Computed values

1. non-crystalline Al2O3 carrying 7.2 fluorine atoms per nm² of surface, surface Al atom (bonded to F and 3 O, and to F of the adsorbate; 1.3 Å below the adsorbate-free surface's top heavy atom) beside reacted XeF2 (split into Xe (with no bond to the surface) and 2 × F (on Al)), surface coverage 0.90 nm⁻²: PBEsol ΔSCF on r2SCAN+rVV10 geometries (remark: its lab check passed, but had no case like this; one small patch, and a learned potential made the glass; the surface is metastable, as it has a lower form; its calibration, in a metal, may not carry over; other products may be lower) core-level Al 2p3/2 binding energy (from the vacuum level of the adsorbate-free surface, calibrated to one measured line) 81.26 eV